Crystal, Space group, Case, Method, Remark, Result
Y6PdBr10, #2, -, r2SCAN+rVV10, -, energy above hull 14 meV/atom; cohesive energy 4.47 eV/atom; density 4.57 g/cm³
BaSn3O4, P-62c, at 600 K, r2SCAN, -, lattice thermal conductivity (a) 0.99 W/(m K); lattice thermal conductivity (b) 0.99 W/(m K); lattice thermal conductivity (c) 3.4 W/(m K)
CdGaAsS, #160, -, r2SCAN, -, "rms displacement at 298 K (Cd, c) 0.111 Å; rms displacement at 298 K (Cd, perpendicular to c) 0.127 Å; rms displacement at 298 K (Ga, c) 0.100 Å; rms displacement at 298 K (Ga, perpendicular to c) 0.098 Å; rms displacement at 298 K (As, c) 0.096 Å; rms displacement at 298 K (As, perpendicular to c) 0.091 Å"
delafossite LuAgO2, R-3m, at 300 K, r2SCAN, -, frequency below which heat is carried (50%) 68 cm-1; frequency below which heat is carried (90%) 172 cm-1
Zn2PdO4, #74, electron transport, HSE06 + spin-orbit coupling, -, highest power factor over relaxation time (300 K) 14 ×10¹⁰ W/(m K² s); highest power factor over relaxation time (600 K) 41 ×10¹⁰ W/(m K² s); highest power factor over relaxation time (900 K) 66 ×10¹⁰ W/(m K² s)
LaBiSe3, #11, at T = 300 K, r2SCAN+rVV10, -, lattice thermal conductivity within one 100 nm grain (a) 0.68 W/(m K); lattice thermal conductivity within one 100 nm grain (b) 1.4 W/(m K); lattice thermal conductivity within one 100 nm grain (c) 0.97 W/(m K)
AgInCr4Se8, #216, -, r2SCAN, -, rms displacement along one axis at 0 K (Ag) 0.045 Å; rms displacement along one axis at 0 K (In) 0.039 Å; rms displacement along one axis at 0 K (Cr) 0.043 Å; rms displacement along one axis at 0 K (Se) 0.041 Å
Bi4TeS5, C2/m, electrons, r2SCAN + spin-orbit coupling, "The undoped crystal's own electrons and holes change the coefficient by 10 μV/K or more up to 10¹⁸ per cm³ at 300 K, up to 10¹⁹ at 600 K and up to 10²⁰ at 900 K, and the second set's often at heavier doping and lower temperature too. Those values hang on the gap, and on giving electrons and holes the same relaxation time. r2SCAN usually makes a gap too narrow. HSE06 gives these bands a gap of 0.33 eV", Seebeck coefficient at 900 K (doping 1e+18 per cm³) -124 μV/K; Seebeck coefficient at 900 K (doping 1e+19 per cm³) -138 μV/K; Seebeck coefficient at 900 K (doping 1e+20 per cm³) -147 μV/K; Seebeck coefficient at 900 K (doping 1e+21 per cm³) -67 μV/K
BaAu2SnS4, I222, at 600 K, r2SCAN+rVV10, -, lattice thermal conductivity 0.62 W/(m K); isotopically pure lattice thermal conductivity 0.62 W/(m K); lattice thermal conductivity in 100 nm grains 0.54 W/(m K); lattice thermal diffusivity 0.39 mm²/s; isochoric heat capacity 1.56 MJ/(m³ K); heat capacity weighted anharmonic linewidth percent of frequency 7.4
AgIn5Se8, #111, -, r2SCAN and r2SCAN+rVV10, -, electronic permittivity 7.34; ionic permittivity 3.84; refractive index 2.71; birefringence 0.011; reflectance below the gap 0.212; electronic polarisability 64.1 Å³ per formula unit
C9H7NaO7, #2, electron transport, r2SCAN + spin-orbit coupling, "The electrons are so heavy that they may hop rather than move in bands, which the calculation assumes", Seebeck coefficient at 600 K (doping 1e+18 per cm³) -752 μV/K; Seebeck coefficient at 600 K (doping 1e+19 per cm³) -553 μV/K; Seebeck coefficient at 600 K (doping 1e+20 per cm³) -354 μV/K; Seebeck coefficient at 600 K (doping 1e+21 per cm³) -147 μV/K
orthorhombic Sr2Si, Pnma, -, r2SCAN + spin-orbit coupling, "The undoped crystal's own electrons and holes change the coefficient by 10 μV/K or more up to 10¹⁸ per cm³ at 600 K and up to 10¹⁹ at 900 K, and the second set's often at heavier doping and lower temperature too. Those values, of which some even have their sign reversed, hang on the gap, and on giving electrons and holes the same relaxation time. r2SCAN usually makes a gap too narrow. HSE06 gives these bands a gap of 0.83 eV", undoped conductivity over relaxation time (600 K) 0.014 ×10¹⁸ per Ω m s; undoped conductivity over relaxation time (900 K) 0.20 ×10¹⁸ per Ω m s
Sr2HfMoO6, #14, -, r2SCAN+U, -, mean phonon frequency (Sr) 128 cm-1; mean phonon frequency (Hf) 169 cm-1; mean phonon frequency (Mo) 256 cm-1; mean phonon frequency (O) 400 cm-1
LiVO2(TeO3), #19, -, HSE06, -, electronic permittivity 4.10; refractive index 2.02; birefringence 0.130; reflectance below the gap 0.115; electronic polarisability 12.4 Å³ per formula unit
BiPdSbO6, P312, -, r2SCAN, -, mean on site force constant (Bi) 128 N/m; mean on site force constant (Pd) 617 N/m; mean on site force constant (Sb) 542 N/m; mean on site force constant (O) 209 N/m
gadolinium pyrosilicate, #14, -, r2SCAN, -, rms displacement along one axis at 298 K (Gd) 0.074 Å; rms displacement along one axis at 298 K (Si) 0.067 Å; rms displacement along one axis at 298 K (O) 0.096 Å